DFT results

monoclinic VB3O6 [C2/c, No. 15] by r2SCAN+U -> computed smallest direct band-gap energy Eg,dir 1.90 eV
monoclinic KNdGeS4 [P2_1, No. 4] by HSEsol (remark: 4f levels left out) -> computed smallest direct band-gap energy Eg,dir 3.43 eV
monoclinic Li2Co2SnS5 [C2, No. 5] by r²SCAN -> computed smallest direct band-gap energy Eg,dir 1.47 eV
monoclinic Co2Nb4O13 [C2/m, No. 12], NM calculation by r2SCAN+U -> computed smallest direct band-gap energy Eg,dir 2.30 eV